Calculated properties

Crystal; Space group; System; Functional; Remark; Result
Al-O bond-breaking reaction in aqueous etching of Al silicate by the Cl⁻ ion (cluster model Al(OH)2(H2O)-OSi(OH)3); -; with 3 extra explicit water molecules and 1 M etchant, route where the new group first attaches to the metal; LC-ωPBE-D3(BJ)/SMD//B3LYP-D4; "this method missed its lab check; the change with temperature is unreliable; the metal has fewer neighbors than in many solids, so may react far more easily than its film; the metal may hold too few waters; ωB97M-V's barriers on metals are below measured ones; forms with a further bridge, which can be much lower, were left out"; per-bond log10 TST rate (rate in s⁻¹) for 1 M etchant at T = 80 °C 4.8
single gas-phase pair of neutral Mo and Sn atoms; -; energetically lowest electronic state obtained; scalar-relativistic r²SCAN; -; "energy of the HOMO with the atoms 1.4 Å apart -4.04 eV; energy of the HOMO with the atoms 1.5 Å apart -3.67 eV; energy of the HOMO with the atoms 1.6 Å apart -4.00 eV; energy of the HOMO with the atoms 1.8 Å apart -4.48 eV; energy of the HOMO with the atoms 2 Å apart -4.76 eV; energy of the HOMO with the atoms 2.2 Å apart -4.59 eV"
(101)-oriented alpha-cristobalite SiO2 with 4.9 surface NH2 sites per nm²; -; "band of the symmetric N-H stretch of weakly hydrogen-bonded NH2 bonded to Si (the higher in wavenumber of 2 such; 2 modes per cell) at the reacting site before the step N-H* + Hf(NEtMe)4 → N-Hf(NEtMe)3* + HNEtMe, simulation cell of 1.6 nm²"; rev-vdW-DF2; "not checked against measurements; one of several forms of this termination"; surface-normal component of the infrared intensity per cell 0.4 km/mol
a-Al2O3 with 7.2 OH groups per nm² after chemisorption of Ru(PhEt)(Et-chd) at a surface O-H site to form O-Ru(PhEt)(Et-chd·H)*; -; reaction Ru(PhEt)(Et-chd·H)* + H2 → RuH(PhEt)* + Et-chd·H2, supercell area of 1.11 nm²; HSE06-D3(BJ)//r²SCAN+rVV10; "not checked against measurements; one patch of a glass that a learned potential made; the slab has a lower form"; "reaction energy to the adsorbed products, relative to the separated reactants -1.26 eV; reaction energy from the separated reactants to the separated products -1.29 eV; E_des of the gaseous product -0.03 eV"
SiClCH3 adsorbed on Si-terminated ZrSi2(021) (axes c < a < b); -; -; optB88-vdW//rev-vdW-DF2; the same calculation in rev-vdW-DF2 missed its lab check; ΔE_form (ref. CH4(g), SiH4(g), HCl(g), H2(g)) -1.50 eV
ZrO2; Pca21; interstitial C; r2SCAN; "the spin is unsure; a lower state may be missing"; "number of singly occupied orbitals in the +4 charge state 0.0; number of singly occupied orbitals in the +2 charge state 0.0; number of singly occupied orbitals in the 0 charge state 0.0; number of singly occupied orbitals in the -1 charge state 1; number of singly occupied orbitals in the -2 charge state 0.0; m_loc(C), q = -1, PAW-sphere projection 0.36 μ_B"
gaseous GaH2; -; -; PBE0-D3(BJ); -; "dipole moment 0.19 D; HOMO energy level -5.59 eV; calculated E_gap (HOMO-LUMO) 3.20 eV; ZPE 26.4 kJ mol⁻¹; standard molar entropy S°_m(298 K) 225 J/(mol K); harmonic frequency of the strongest IR band 1872 1/cm"
AlHCl2(a) → AlCl2(a) + H(a) on the Ru(0001) facet; -; -; r²SCAN+rVV10//rev-vdW-DF2; this method puts whole depositions too far uphill; reaction energy E_rxn, non-interacting separate adsorbates 0.06 eV
NiAs-type rhodium monotelluride; -; (10-10) surface orientation, in-plane transport direction orthogonal to [-12-10], no grain boundaries, purely diffuse surface scattering; r²SCAN + a Boltzmann size-effect model; "not checked against measurements; its bulk resistivity comes from a calculation that missed its lab check"; "electrical resistivity at T = 295 K for a square cross-section interconnect line with 5 nm width 37.4 uOhm cm; electrical resistivity at T = 295 K for a square cross-section interconnect line with 10 nm width 28.5 uOhm cm; electrical resistivity at T = 295 K for a square cross-section interconnect line with 20 nm width 24.1 uOhm cm"
amorphous AlOF; -; reaction Al(CH3)* + F* + CH4(g) → Al(CH3)2* + HF(g) at a top Al atom (originally bonded to 4 F and 2 O), in a rebuilt form of the surface, 1.39 nm² cell; HSE06-D3(BJ)//r²SCAN+rVV10; "not checked against measurements; a state may be metastable; one site of one small amorphous model"; ΔE of ligand uptake 2.76 eV
GaN (P63mc) with Zn on 2.08% of the Ga sites (9.2×10²⁰ cm⁻³); -; periodic array of neutral dopants, at the undoped r2SCAN lattice, no spin-orbit coupling; r2SCAN; the same calculation in HSE06 missed its lab check; "optical effective mass along c of the undoped host in the rigid-band approximation at the same hole concentration 1.48 mₑ; optical effective mass perpendicular to the c axis of the undoped host in the rigid-band approximation at the same hole concentration 1.44 mₑ"
reaction SiO* → O* + Si* on Si-terminated hexagonal MoSi2(10-11); -; -; harmonic transition-state theory on r²SCAN+rVV10//rev-vdW-DF2; the same calculation in rev-vdW-DF2 missed its lab check on barriers; "log10 kf(200 °C) in s⁻¹ 6.9; log10 kf(300 °C) in s⁻¹ 7.9; log10 kf(400 °C) in s⁻¹ 8.6; log10 of the reverse rate constant in s⁻¹ at 300 °C, per site at unit coverages 4.6; log10 of the reactive sticking probability at 300 °C 0.0"
gaseous Ir(acac)3⁺; -; doublet, cation of: tris(acetylacetonato)iridium; ωB97X-D3(BJ); -; "Ir Hirshfeld charge 0.55 e; least positive Hirshfeld charge on one acetylacetonato ligand 0.13 e; most positive Hirshfeld charge on one acetylacetonato ligand 0.16 e; net Hirshfeld spin population at the Ir site 0.61; lowest Hirshfeld spin population on one acetylacetonato ligand 0.09; highest Hirshfeld spin population on one acetylacetonato ligand 0.15"
rutile TiO2 with 1 Ti replaced by Ge in a supercell of 16 formula units; -; stress-free, space group Fmmm, the ideal rutile cell's axes a ≤ b; LDA; the same calculation in PBEsol on the r2SCAN+rVV10 structure missed its lab check; "aa component of the electronic dielectric tensor 7.12; clamped-ion permittivity along the b axis 7.12; clamped-ion dielectric constant in the c direction 8.50"
amorphous In-Zn oxide (In:Zn = 1:1); -; O atom (neighbours In at 2.02 Å (which has 5 O), In at 2.06 Å (6 O), In at 2.16 Å (5 O)), defect-free, quenched sample 1, 1 eV broadening, energy scale calibrated to ZnO's measured peak; r²SCAN with a full core hole; "such values missed their lab check; a learned potential made the glass"; "oxygen K-edge XAS onset (0.25 Mb cross-section threshold) 531.28 eV; E_centroid (O K-edge XAS, 528–548 eV) 538.14 eV; O K-edge XANES peak energy (peak 1 of 3) 533.4 eV; absorption peak position E_peak at the O K edge (peak 2 of 3) 539.1 eV; oxygen K-edge NEXAFS peak position (3rd peak out of 3) 544.8 eV"
single gas-phase pair of neutral He and As atoms; -; pair energy minus the sum of the isolated-atom energies, lowest state found; scalar-relativistic LDA; not checked against measurements; "interaction energy at a separation of 0.07 Å 8023.6 eV; interaction energy at a separation of 0.1 Å 4703.4 eV; interaction energy at a separation of 0.125 Å 3281.3 eV; interaction energy at a separation of 0.15 Å 2389.8 eV; interaction energy at a separation of 0.2 Å 1367.7 eV; interaction energy at a separation of 0.25 Å 842.7 eV"
diamond cubic elemental silicon; #227; substitutional Cu atom (CuSi), charge -2, spin 1/2, about Cs symmetry, nucleus: Si with 4 Si at 2.36 to 2.37 Å, 3.94 Å from the atom with the most spin, mean of 2 alike; HSE06; the isotropic part lacks core polarization; "²⁹Si principal hyperfine coupling constant (smallest in magnitude) -18.1 MHz; ²⁹Si A-tensor principal component of second-largest magnitude -18.6 MHz; silicon-29 hyperfine interaction along the principal axis of strongest coupling -29.0 MHz"
titanium disilicide; #70; vacancy-mediated Ag diffusion, on the Si sublattice, in a pair with one Si vacancy, cell setting with a < b < c; optB86b-vdW on r²SCAN geometries; "not checked against measurements; activation energies built on it missed their lab check"; "migration barrier within the (001) plane 0.98 eV; upper-bound activation energy for migration in three dimensions 1.14 eV; highest saddle-point energy for solute jumps, relative to the most stable solute–vacancy pair 0.76 eV"
polar orthorhombic (Pca21) ZrO2 with Ca on 3.12% of the cation sites and compensating vacancies on 1.56% of the O sites; -; stress-free, one quasi-random Zr31CaO63 cell, uniform polarization reversal with the polar and spacer layers swapping roles; PBEsol; not checked against measurements; "transition-state energy for polarization switching, relative to the initial polar state 40.1 meV per formula unit; end-point energy difference of the switching path (final minus initial) at fixed dopant arrangement 18.5 meV per formula unit; Ps along c (ΔP/2) 49.6 μC/cm2"
reaction Ni(iPr-amd)2* → Ni(CH3CH(CH3)NC(CH3)NC(CH3)CH3)(iPr-amd)* + H* on Al/Ni-terminated NiAl(110) precovered with 12.2 Al per nm²; -; 1.64 nm² cell, iPr-amd: N,N'-diisopropylacetamidinate; r²SCAN+rVV10//rev-vdW-DF2; "the same calculation in rev-vdW-DF2 missed its lab check on clean surfaces' barriers; the surface itself rearranges; the clean surface was searched harder than the layer"; transition-state energy relative to that on the clean surface, both referenced to the gas phase -1.16 eV
InGaZnO4 (amorphous, low density, 5.24 g/cm³); -; O atom (bonded to 2 In and 2 Zn at 1.97 to 2.23 Å), quenched structure 4, no defects; r2SCAN; "such values missed their lab check; a learned potential made the glass"; "¹⁷O quadrupolar coupling constant C_Q -2.04 MHz; EFG tensor asymmetry 0.88"
Hg2Mg; #139; r2SCAN-relaxed structure; HSE06 + Boltzmann transport with a constant mean free path; the same calculation in r2SCAN missed its lab check; "nH(295 K) from the magnitude of the mean Hall coefficient 15.2 ×10²² cm⁻³; 295 K Hall mobility per nm of MFP 0.321 cm² V⁻¹ s⁻¹"
single gas-phase pair of neutral Al and Bi atoms; -; pair energy minus the sum of the isolated-atom energies, lowest state found; scalar-relativistic LDA; "not checked against measurements; lacks spin-orbit coupling, which matters here"; "interaction energy at a separation of 1.6 Å 9.777 eV; interaction energy at a separation of 1.8 Å 2.780 eV; interaction energy at a separation of 2 Å -0.434 eV; interaction energy at a separation of 2.2 Å -1.692 eV; interaction energy at a separation of 2.4 Å -2.334 eV"
CuZr2Si4; #63; relaxed using the r2SCAN functional, c the shortest axis and b the longest; HSE06 + Boltzmann transport with a constant mean free path; "the same calculation in r2SCAN missed its lab check; so anisotropic that a polycrystal's value can lie far from the mean"; "nH(295 K) from the magnitude of the mean Hall coefficient 0.916 ×10²² cm⁻³; 295 K Hall mobility per nm of MFP 2.88 cm² V⁻¹ s⁻¹"